Simulation summary

Formula & Symmetry & System & Functional & Remark & Result \\
\hline
product complex of the gas-phase ligand exchange Mo(CH2CHCH2)Cp(CO)2 + GeH4 → MoHCp(CO)2 + GeH3CH2CHCH2 & - & singlet spin state & PW6B95-D3(BJ)//ωB97X-D3(BJ) & not checked against measurements & enthalpy minus the summed enthalpies of the isolated reactants, all at 298 K 26.5 kJ/mol \\
reaction CuO(Cp)* → CuO* + (Cp)* on Cu(111) & - & - & rev-vdW-DF2 & - & Cu–C distance in the transition state, breaking bond 2.83 Å; magnitude of the imaginary frequency at the transition state in the rigid-slab approximation 68 1/cm; net QTAIM charge on the adsorbate in the transition state -0.91 e; zero-point energy contribution to the forward activation barrier -0.03 eV \\
glassy TiO$_{2}$ & - & one triplet O2 molecule & transition-state theory on PBE0-D3(BJ) on r2SCAN+rVV10 geometries & not checked against measurements; a learned potential made the glass; the search can miss sites where the gas takes an electron or reacts; uncertain by an order of magnitude or more; a real film may be far more permeable; in some cells what the saddle joins is unconfirmed, or the gas is partly an ion, which semilocal DFT favours, or some of the gas's spin passes to the glass, or the barrier is only a lower bound for its path, or a lower path may be missing, or the top is approximate, as no saddle converged & log10 of the permeability coefficient in mol/(m·s·Pa) at infinite dilution and 25 °C, median over 5 simulation cells -82.5; log10 of the permeability coefficient in mol/(m·s·Pa) at infinite dilution and 200 °C, median over 5 simulation cells -57.8; log10 of the permeability coefficient in mol/(m·s·Pa) at infinite dilution and 400 °C, median over 5 simulation cells -45.2 \\
rutile GeO$_{2}$ & - & Pd$_{Ge}$ center, total spin moment of 0 μB in the 0 charge state and 1 μB in the -1 charge state & HISS & - & ΔQ (0/-1) 1.26 amu^½ Å; largest shift in atomic position between the relaxed 0 and -1 charge states 0.14 Å \\
CH$_{3}$CHCH$_{2}$ adsorbed on an IrSi(011) slab (axes b < a < c), Si-terminated and precovered with 5.1 Cl per nm² & - & lateral cell area: 1.57 nm² & rev-vdW-DF2 & - & shortest interfacial C–Ir bond, adsorbate C to surface Ir 2.20 Å; shortest interfacial C–Si bond, adsorbate C to surface Si 1.89 Å; longest carbon-hydrogen bond length in the adsorbate 1.11 Å; longest C-C bond length in the adsorbate 1.53 Å \\
N$_{2}$O adsorbed on the Ir(111) surface with 1.9 preadsorbed EtCp ligands per nm² & - & lateral cell area: 1.61 nm² & rev-vdW-DF2 & - & net Bader charge of the adsorbate -0.82 e; ΔΦ$_{ads}$ 0.37 eV; highest-frequency harmonic mode of the adsorbate 1502 1/cm \\
zinc-blende InP & F-43m & Pd on In's site, net spin 2 μB at charge +1 and 3 μB at charge 0 & DD-r2SCAN & the same atoms are lower as another defect; the spin is unsure & ΔQ (+1/0) 1.69 amu^½ Å; largest shift in atomic position between the relaxed +1 and 0 charge states 0.08 Å \\
OsAl intermetallic & Pm$\bar{3}$m & vacancy-mediated ruthenium diffusion, at an Os lattice site with a paired Os vacancy, rich limits bounded by the pure elements or by spontaneously forming vacancies, no competing compounds included & PBEsol on r2SCAN geometries & the same calculation in r2SCAN missed its lab check; an upper bound; diffusion in real samples may be far faster & E$_{a}$ for diffusion, equilibrium c$_{v}$, Os-rich 4.34 eV; E$_{a}$ for diffusion, equilibrium c$_{v}$, Al-rich 3.63 eV \\
Q³ α-cristobalite SiO$_{2}$(101) surface (4.9 SiOH nm⁻²) & - & band of the Hf-Cl stretch of Cl bonded to Hf (one mode per cell) at the reacting site after the step Zr-O-H* + HfCl4 → Zr-O-HfCl3* + HCl (earlier: ZrCl4 binds at O-H and loses Cl as HCl, then H2O replaces the grafted group's Cl with OH, releasing HCl (three times)), A$_{cell}$ = 1.6 nm² & rev-vdW-DF2 & not checked against measurements; the product may have lower forms; less sure, as it couples to atoms that were held & per-cell infrared absorption intensity for light polarized normal to the surface 0.0 km/mol \\
wurtzite GaN & P63mc & Mn on Ga's site next to a vacancy of N, charge +2, spin 3/2, about Cs symmetry, nucleus: Ga with 4 N at 1.93 to 1.98 Å, 3.08 Å from the atom with the most spin, mean of 2 alike & PBEsol on HSE06 geometries & may be spin-contaminated; the isotropic part lacks core polarization & isotropic hyperfine parameter a(⁶⁹Ga) 17.9 MHz; axial hyperfine coupling constant b of ⁶⁹Ga (with A∥ = a + 2b) 1.70 MHz \\
gas-phase ligand exchange MoHCp(CO)3 + Zn(C2H5)2 → Mo(C2H5)Cp(CO)3 + ZnH(C2H5) & - & - & transition-state theory with Eckart tunneling on r2SCAN-D4//ωB97X-D3(BJ) & not checked against measurements; a lower saddle may exist & log10 of the bimolecular rate constant in cm³/(molecule·s) at 100 °C (high-pressure limit) -39.4; log10 of the bimolecular rate constant in cm³/(molecule·s) at 200 °C (high-pressure limit) -34.4; log10 of the bimolecular rate constant in cm³/(molecule·s) at 300 °C (high-pressure limit) -31.2; log10 of the bimolecular rate constant in cm³/(molecule·s) at 400 °C (high-pressure limit) -28.9 \\
Zn2SnO4 (P4122) with W on 3.12% of the Zn sites (7.7×10²⁰ cm⁻³) & - & periodic array of neutral dopants, site beside 6 O, at the undoped r2SCAN lattice, site symmetry 2, no spin-orbit coupling & LAK on r2SCAN geometries & not checked against measurements & W character of the CBM 22 %; conduction band edge spin splitting (minority minus majority) -0.051 eV \\
β-Si3N4 & P63/m & C on Si's site next to Hf on Si's site, net spin 1 μB at charge +1 and 0 μB at charge 0, in a metastable form at charge 0 & HISS & such barriers missed their lab check, and real ones can be far lower & ΔE$_{b}$ for hole capture, q = 0 (classical, from potential energy curves along the configuration coordinate) 0.08 eV; Marcus barrier for valence-band hole capture by the 0 charge state 0.06 eV \\
hydroxylated monoclinic HfO$_{2}$($\bar{1}$11) with 2.3 terminal and 2.3 bridging OH/nm² & - & reaction O-Ta(NMe2)4* + H2O → O-Ta(NMe2)3(OH)* + HNMe2 (co-reactant's ligand exchange; following O-H* + Ta(NMe2)5 → O-Ta(NMe2)4* + HNMe2; the grafted Ta is bonded to one O and one OH of the surface), lateral cell area of 1.31 nm² & RPBE//r2SCAN+rVV10 & r2SCAN+rVV10 missed its lab check on barriers; a barrierless path may exist; the barrier may be largely the molecule's release from another site & barrier height referenced to the adsorbed state 1.67 eV; transition-state energy relative to the separated reactants 1.37 eV; reverse activation energy from the adsorbed products 0.68 eV \\
aluminum nitride AlN & - & nearest-neighbor H$_{i}$–Hf$_{Al}$ pair, charge 0, Cs symmetry, local vibrational mode: the 2nd highest of 3 & DFT (r2SCAN) & - & H→D isotope shift of the defect's harmonic vibrational frequency -410.7 1/cm; ν(H)/ν(D) (harmonic, H → D at the defect) 1.383 \\
vanadium nitride VN & P$\bar{6}$m2 & vacancy-mediated iridium diffusion, N-site substitutional–vacancy pair, vacancy also on the N site & DFT (r2SCAN) & - & Bader charge of Ir in the lowest-energy configuration -0.75 e; μ(Ir) in the lowest-energy state 0 μ_B; relaxation volume Ω$_{rel}$ of the lowest-energy state 12.9 Å3; minimum Ir-V distance in the ground state 2.25 Å; minimum Ir-N distance in the ground state 2.29 Å \\
Mn-for-Si substitution at the Σ5 (310)[001] STGB of fluorite-structured CoSi$_{2}$ & - & 1.12 solutes per nm² of boundary & r2SCAN + Landauer transport & this method missed its lab check on pure metals' clean boundaries; a lower structure may exist; what a magnetic solute adds depends strongly on the functional; may not be converged & spin-up specific resistance 5.18 fΩ m²; spin-down specific resistance 5.11 fΩ m² \\
bare β-Mo2N(001) & - & recoil ejection of Mo from the surface, T = 0 K, cell area A = 1.44 nm², outward recoil ⊥ surface, Mo bound to 2 substrate N atoms, height −0.43 Å relative to the topmost atom & r2SCAN+rVV10 on r2SCAN geometries & not checked against measurements & energy to remove a neutral Mo atom to infinity without relaxation 8.00 eV \\
wurtzite-type Al$_{0.67}$Sc$_{0.33}$N(0001) capacitor with Ti-terminated TiN(111) electrodes at zero bias & - & 8 cation planes thick, ordered alloy with zigzag chains of the rarer cation, rock-salt TiN strained to fit the film, abrupt single-domain model, with 1 N removed and 1 O added for each outermost cation at its top interface, polarized away from the top interface & PBEsol with a finer k-mesh on r2SCAN+rVV10 geometries & not checked against measurements; the electrode is strained by up to 5.6%; includes any change in the interface's reconstruction & energy change from the stoichiometric interface, relative to N$_{2}$ and O$_{2}$ at 0 K, uncorrected -1.80 eV per N replaced \\
clean Ge(100)-p(2×2) with buckled dimers & - & Al atom (bonded to 2 C and Cl, and to Ge of the surface) of intact adsorbed AlMe2Cl, θ = 0.78 nm⁻² & r2SCAN ΔSCF on r2SCAN+rVV10 geometries & its lab check passed, but had no case like this; its calibration, in a metal, may not carry over; at best metastable, as a reacted form is lower & Al 2p3/2 core-level binding energy (CLBE, from the surface's pre-adsorption vacuum level, aligned to one measured peak) 77.68 eV \\
amorphous multicomponent oxide with In, Ga and Zn cations in a mole ratio of 1:4:1 & - & In atom (neighbours O at 2.08, 2.16, 2.20, 2.34 and 2.43 Å; H at 1.84 Å; nearest metal Ga at 3.19 Å; 1.84 Å from the defect) at an O vacancy holding one H (charge -1; as H on metal; the missing O was bonded to 1 In, 2 Ga and 1 Zn; nearest metals Zn at 2.1 Å, In at 2.2 Å, Ga at 2.2 Å, Ga at 2.8 Å and Zn at 3.1 Å) & DFT (r2SCAN) & such values missed their lab check, which had only other elements; a learned potential made the glass; it may ionize in a larger cell; metals trap two of the electrons, and in HSE06 such forms are almost never as stable as charge +1 & ¹¹⁵In C_Q 339 MHz; asymmetry η$_{Q}$ of the quadrupole coupling tensor 0.27 \\
W/o-Hf$_{0.5}$Zr$_{0.5}$O$_{2}$/W stack in short circuit ((001)-oriented Pca2_1 film, (110)-oriented metal) & - & 8 cation planes thick, ordered alloy, bcc W strained to fit the film, abrupt single-domain model, polarization counted from cubic fluorite, with Mg in place of all the outermost cations and 1 O removed for each outermost cation at its top interface, polarized away from the top interface & LDA on r2SCAN+rVV10 geometries & the same calculation in HSE06 missed its lab check; the film became distorted at an interface & n-type Schottky barrier with polarisation pointing away from the interface 2.28 eV; E$_{C}$ − E$_{F}$ at the interface that the polarisation points towards 1.59 eV; hole Schottky barrier height with polarization pointing away from the interface 1.73 eV; hole barrier height for polarization directed toward the interface 2.43 eV \\
F migration along the Σ9 (114)[1$\bar{1}$0] symmetrical tilt grain boundary in fcc Rh & - & - & RPBE & the same calculation in r2SCAN missed its lab check & migration barrier of the F_Rh–V_Rh complex in the [1$\bar{1}$0] direction 1.54 eV; migration barrier of the F_Rh–V_Rh complex in the [22$\bar{1}$] direction 1.81 eV; fluorine interstitial migration energy in the [1$\bar{1}$0] direction 0.56 eV; fluorine interstitial migration energy in the [22$\bar{1}$] direction 1.81 eV \\
shorted capacitor of tetragonal (P4mm) PbTiO$_{3}$ (001) on SrO-ended SrRuO$_{3}$(001) and under Al(001) & - & 17-cation-plane film with TiO$_{2}$ terminations, cubic-perovskite SrRuO$_{3}$ and fcc Al matched to the film in-plane lattice, sharp interfaces, single domain, P pointing toward the bottom interface after spontaneously switching from the opposite state & HSE06 band edges on the r2SCAN+rVV10 line-up & this method missed its lab check; an electrode reconstructed; carriers spilled into the film in r2SCAN+rVV10, so barriers and fields reflect a pinned band edge, not the interface & n-type Schottky barrier with polarisation pointing away from the interface 0.33 eV; E$_{C}$ − E$_{F}$ at the interface that the polarisation points towards 0.33 eV; hole Schottky barrier height with polarization pointing away from the interface 2.56 eV; hole barrier height for polarization directed toward the interface 2.56 eV \\
gas-phase abstraction from RuCl4 by CH3 to form RuCl3 and CH3Cl & - & - & transition-state theory with Eckart tunneling on ωB97M-V//ωB97X-D3(BJ) & not checked against measurements; a ground state's spin is unsure; needs a change of spin, so may be far slower; another path, which needs no crossing of spins, may set the rate; overstated, as the saddle lies below the reactants & log10 collisional reaction probability at 100 °C, quartet path, high-P limit 0.0; log10 collisional reaction probability at 200 °C, quartet path, high-P limit -0.1; log10 collisional reaction probability at 300 °C, quartet path, high-P limit -0.3; log10 collisional reaction probability at 400 °C, quartet path, high-P limit -0.6 \\
amorphous multicomponent oxide with In, Ga and Zn cations in a mole ratio of 1:3:6 & - & Zn atom (bonded to 4 O; 3.34 Å from the defect) at an O vacancy with one H 3.6 Å away (charge -1; as H on metal; the missing O was bonded to 4 Zn; the metals nearest to the vacant site are Zn at 1.6 Å, In at 1.6 Å, Zn at 1.9 Å, Zn at 3.3 Å and Zn at 3.5 Å) & DFT (r2SCAN) & such values missed their lab check; a learned potential made the glass; metals trap two of the electrons, and in HSE06 such forms are almost never as stable as charge +1 & ⁶⁷Zn C_Q 28.3 MHz; asymmetry η$_{Q}$ of the quadrupole coupling tensor 0.63 \\
step Ta(N(CH$_{3}$)$_{2}$)5(NH$_{3}$)* → Ta(N(CH$_{3}$)$_{2}$)5(NH$_{2}$)* + H* on the (10$\bar{1}$1) facet of ε-TaN with N termination & - & - & harmonic transition-state theory on optB88-vdW//rev-vdW-DF2 & the same calculation in rev-vdW-DF2 missed its lab check on barriers; further bonds break past the saddle & log10 of the rate constant of the forward reaction in s⁻¹ at 200 °C 4.6; log10 of the rate constant of the forward reaction in s⁻¹ at 300 °C 6.0; log10 of the rate constant of the forward reaction in s⁻¹ at 400 °C 7.0; log10 of the reverse rate constant in s⁻¹ at 300 °C, per site at unit coverages -9.5 \\
intermediate in the aqueous oxidation of the Si-Si bond of SiHF2-SiH3 (a cluster model of silicon) by H2O2 with NH3 & - & 3 further explicit waters, etchant at 1 mol/L, its parts already together, multistep oxidation; at this point: adduct & ωB97M-V/SMD//B3LYP-D4 & - & Si(central)–Si(leaving) Wiberg index 0.88; IAO atomic charge at the Si centre 1.32 e; leaving-silicon IAO charge 0.28 e; Si-O Wiberg bond order (new bond) 0.53 \\
the reaction cyclo[CH2CH2CH2CH2CH2CH2]* → cyclo[CH2CH2CH2CH2CH2CH]* + H* on Mo/Si-terminated tetragonal MoSi2(110) & - & - & RPBE//rev-vdW-DF2 & the reactant is unbound in this method, so this means little & E$_{TS}$ − E$_{IS}$, with the adsorbed reactant as initial state 1.16 eV \\
non-crystalline In$_{2}$O$_{3}$ & - & In atom (bonded to 6 O at 2.12 to 2.26 Å), pristine, quenched model 5 & HSE06 on r2SCAN geometries & such values missed their lab check, which had only other elements; a learned potential made the glass & ¹¹⁵In C_Q 205 MHz \\
a-GaZnO (Ga:Zn = 1:5) & - & O atom (bonded to 1 Ga and 3 Zn; 3.63 Å from the defect) at an O vacancy (charge +2; the missing O was bonded to 2 Ga and 1 Zn; nearest metals Zn at 2.3 Å, Ga at 2.9 Å, Ga at 2.9 Å, Zn at 3.0 Å and Zn at 3.2 Å) & DFT (r2SCAN) & not checked against measurements; a learned potential made the glass; includes a lasting rearrangement of the glass; without the cell's charged background, about 0.2 eV higher per unit of positive charge; with the core hole its sign may differ & O 1s binding energy shift in the initial-state approximation, relative to the O mean in the pristine film 0.18 eV; initial-state chemical shift of the O 1s XPS binding energy from the same atom's defect-free value 0.10 eV \\
reaction Al(CH3CH(CH2)CH3)3* → Al(CH3CH(CH2)CH3)2* + CH3CH(CH2)CH3* on Al-terminated RuAl(100) precovered with 1.9 Me-amd per nm² & - & 1.61 nm² cell, Me-amd: N,N'-dimethylacetamidinate & optB88-vdW//rev-vdW-DF2 & the same calculation in rev-vdW-DF2 missed its lab check on clean surfaces' barriers; the barrier may be far too high, as the path may not begin at the reactant's lowest pose; the saddle has no imaginary mode on a rigid slab; the clean surface was searched harder than the layer & ΔE$_{a}$,app (covered − clean), with gas-phase reference states 0.08 eV \\